First-principles data

r2SCAN-D4//ωB97X-D3(BJ) gives the gas-phase ligand exchange NbF5 + GeH4 → NbHF4 + GeH3F (remark: not checked against measurements) an enthalpy of reaction at 298 K of 119.6 kJ mol⁻¹.
RPBE//rev-vdW-DF2 gives the reaction Al(hfac)(CH3)* → Al(hfac)* + CH3* on Al/Cu-terminated θ-CuAl2(101) (hfac: hexafluoroacetylacetonate) (remark: this method puts whole depositions too far uphill) a ΔE_rxn (species adsorbed separately) of 0.48 eV.